First-principles data

r2SCAN+rVV10 run on α-cristobalite SiO2(101) with 4.9 single silanols per nm², band of the O-Si stretch of SiH3 bonded to O (mixed with the Si-O stretch of O bonded to Hf and Si; symmetric Hf-O stretch of O bonded to Hf and Si; one mode per cell) at the reacting site after the step Hf-O-H* + SiH3(NiPr2) → Hf-O-SiH3* + HNiPr2 (earlier: HfCl4 binds at O-H and loses Cl as HCl, then H2O replaces the grafted group's Cl with OH, releasing HCl (three times)), 1.6 nm² cell (remark: such values missed their lab check in r2SCAN+rVV10; the product may have lower forms) finished: harmonic normal-mode frequency = 1075 cm^-1, harmonic vibrational frequency upon H-to-D isotopic substitution = 1071 cm^-1
r2SCAN+rVV10 run on Ta(110) with 4.9×10¹⁴ cm⁻² Cl adsorbed on the terrace, etch step *TaCl3 + *Cl → TaCl4(g) (the Ta is an adatom, and takes Cl from the terrace), in-plane supercell area: 1.23 nm2 finished: Bader charge of the reacting Cl at the TS = -0.70 e
r2SCAN+rVV10//rev-vdW-DF2 run on SiIOH* → OH* + SiI* on Si-terminated tetragonal MoSi2(112) (remark: not checked against measurements; the surface itself rearranges) finished: reaction energy with each species adsorbed separately = -0.28 eV
ωB97M-V//r2SCAN+rVV10 run on amorphous Si3N4 with 4.3 NH2 and 4.3 NH per nm², reaction BuCCH → C6H10* (in which the surface's Si-N bond parts; BuCCH = 1-hexyne), 1.16 nm² cell (remark: r2SCAN+rVV10 missed its lab check on barriers; its edge-sharing tetrahedra may be unusually reactive; one patch of a glass that a learned potential made; the slab has a lower form) finished: ΔE‡ (from the adsorbed state) = 2.41 eV, apparent activation energy relative to the separated reactants = 1.58 eV
DFT (LDA) run on R-stacked bilayer WSe2 sliding from the AbA BcB to the AbA CaC configuration, biaxial strain of -1%, stacking sequence read from the bottom up, capital letters denote anions (remark: not checked against measurements) finished: γ_DW (shear, Frenkel-Kontorova) = 1.075 eV/nm, tensile DW energy (FK model) = 1.671 eV/nm, width of a tensile domain wall in the Frenkel–Kontorova model = 6.30 nm
optB88-vdW//r2SCAN+rVV10 run on bare Ru(0001), reaction HfCl4 → HfCl3* + Cl* at a full inhibitor layer of butanoic acid (bound by nPrCOOH → C4H7O2* + ½ H2; 6.3 per nm²), less one molecule per cell,, 1.57 nm² cell (remark: not checked against measurements; includes a rearrangement of the surface; the inhibitors move aside, over an unknown barrier) finished: adsorbed-product state energy with respect to the isolated reactants = -1.56 eV
DFT (r2SCAN) run on amorphous indium gallium zinc oxide with an atomic ratio of In:Ga:Zn = 2:1:3, O atom (bonded to 3 In and 1 Ga; 3.97 Å from the defect) at an O vacancy (charge +2; the missing O was bonded to 2 In and 1 Zn; nearest metals Zn at 2.1 Å, In at 2.2 Å, In at 2.3 Å, In at 3.3 Å and Zn at 3.5 Å) (remark: such values missed their lab check; a learned potential made the glass) finished: electric quadrupole coupling constant C_Q of the O-17 nucleus = 2.69 MHz, electric-field-gradient (EFG) asymmetry η = 0.50
RPBE//r2SCAN+rVV10 run on Cl-terminated (-111) surface of monoclinic HfO2 with 9.2 Cl atoms per nm², ligand transfer Cl* + Sn(acac)2 → acac* + SnCl(acac), which hands acac to a top Hf atom (originally bonded to 4 O and 3 Cl), in-plane supercell area: 1.31 nm2 (remark: not checked against measurements; includes the strain of a crowded layer) finished: E_ads of the reactant prior to reaction (more negative = stronger binding) = 0.54 eV
LAK on r2SCAN geometries run on amorphous indium gallium zinc oxide with an atomic ratio of In:Ga:Zn = 10:1:1, O atom (bonded to 3 In; 3.04 Å from the defect) at interstitial H (charge +1; as a hydroxyl; nearest metals In at 2.6 Å, In at 2.7 Å, In at 2.8 Å, Ga at 3.0 Å and In at 3.2 Å) (remark: such values missed their lab check; a learned potential made the glass) finished: electric quadrupole coupling constant C_Q of the O-17 nucleus = 5.01 MHz
DFT (r2SCAN) run on amorphous In-Ga mixed oxide with a molar In-to-Ga ratio of 2:1, In atom (bonded to 6 O; 3.90 Å from the defect) at interstitial H (charge -1; as a hydroxyl; nearest metals Ga at 2.4 Å, In at 2.4 Å, Ga at 2.4 Å, In at 2.7 Å and Ga at 2.7 Å) (remark: not checked against measurements; a learned potential made the glass; the structure isn't a minimum in HSE06; metals trap two of the electrons, and in HSE06 such forms are almost never as stable as charge +1; without the cell's charged background, about 0.2 eV higher per unit of positive charge; with the core hole its sign may differ) finished: initial-state indium 1s core-electron binding energy minus its mean value in the film without defects = -0.15 eV, In 1s binding energy shift in the initial-state approximation, relative to the same atom without the defect = 0.11 eV
DD-PBE0 on HSE06 geometries run on alpha-Al2O3, Si_Al-V_O complex, charge 0, spin 1/2, about C1 symmetry, nucleus: Al with 5 O at 1.85 to 2.00 Å, 3.48 Å from the atom with the most spin (remark: this charge is never the stable one; the isotropic part lacks core polarization) finished: isotropic component of the aluminum-27 hyperfine interaction = 262 MHz, ²⁷Al anisotropic hyperfine constant b (A∥ = a + 2b) = 15.6 MHz
DFT (r2SCAN) run on InGaZnO4 (amorphous, low density, 5.24 g/cm³), In atom (with a share of the trapped electrons; neighbours O at 2.06, 2.09 and 2.25 Å; nearest metal In at 2.76 Å; 2.13 Å from the defect) at an O vacancy holding one H (charge -1; as H on metal; the missing O was bonded to 2 In and 2 Zn; nearest metals In at 1.5 Å, In at 2.1 Å, Zn at 2.5 Å, Zn at 2.6 Å and Ga at 3.9 Å) (remark: a learned potential made the glass; metals trap two of the electrons, and in HSE06 such forms are almost never as stable as charge +1) finished: change in s-orbital occupation in the atomic sphere relative to the same atom in the defect-free structure = 0.13